{"formula": "borazine (BNH₂)", "case": "under 0.5 GPa pressure", "xc": "HSE06+D3(BJ)", "calculated minimum direct band gap [eV]": 6.679, "hole effective mass (harmonic mean over directions) [m₀]": 4.701}
{"formula": "barium vanadium oxide (Ba₂VO₃)", "sg": "C2/m, #12", "case": "using the Sr₂VO₃ cell parameters", "xc": "PBEsol+DMFT", "maximum PM-phase persistent d-shell moment [μ_B]": 2.868, "largest equal-time local magnetic moment of any d shell [μ_B]": 2.978}
{"formula": "Zr5Cu2Zn", "sg": "I4/mmm", "xc": "GGA-PBEsol", "density of electronic states g(E) within roughly 0.2 eV on either side of the Fermi level [states/eV per atom]": 0.882}
{"formula": "Ni₆Pt₂LaCaB₂", "sg": "P6/mmm, #191", "xc": "GGA-PBEsol", "reflectance R at λ = 589 nm [%]": 57.04, "n at 589 nm": 3.350, "extinction coefficient k at 589 nm": 3.502, "n at 193 nm": 1.373, "extinction coefficient k at 193 nm": 1.777}